Simulation summary

Compound	Symmetry	System	Functional	Remark	net magnetization [μB per atom]
BaUTe4	C2/m	(1 0 0) slab, thickness t = 12.3 Å	PBEsol	doubtful: the k-mesh, or the interpolation on it, may be too coarse	0.37
PtCuAl	-	(110) film, thickness ≈ 8 Å, Co substituted for the outermost Cu	LDA	-	0.27